Calculated properties

ScMg2 (space group Cmcm) was studied in HSEsol, where its density of states N(E) averaged over approximately EF ± 0.2 eV equals 0.519 states/eV per atom.